Computed values

ZrTiFe2Ir2Ga2 (space group P-4m2) by PET-OMat-S (machine-learned potential) => volume 14 Å³ per atom